Q: What does rev-vdW-DF2 give for (CH3)3CNH2 on C2H5/Ru(0001) at a precoverage of 4.9 C2H5/nm² (slab area 1.02 × 10⁻¹⁴ cm² per cell) (remark: the layer rearranges into a higher form than its reference, and a lower one may exist; the layer has a lower arrangement that the search missed; the search may have missed a lower arrangement of the layer)?
A: The shortest bond from adsorbate N to surface Ru is 2.28 Å, the longest C-C bond length within the adsorbate is 1.54 Å and the C-N bond length within the adsorbate is 1.50 Å.